DFT results

Compound	Space group	System	Method	Remark	Defect level E(0/-1) − E_v, (001) biaxial strain of +2% [eV]
ordered Hf0.5Zr0.5O2	Pc	tungsten atom occupying a hafnium lattice site paired with an yttrium atom occupying a hafnium lattice site, ordered alloy, lowest-energy configuration for each charge state	HSE06 hybrid DFT	the supercell may bias an open shell's anisotropy; its two charges lie on unlike sites or axes; it may have changed its form; not checked against measurements	3.704